DFT results

Compound & Space group & Method & ΔH$_{f}$ [eV/atom] \\
\hline
trigonal Mg$_{5}$ZnSe$_{2}$Te$_{4}$ & P3m1, No. 156 & DFT (PBEsol) & -0.86 \\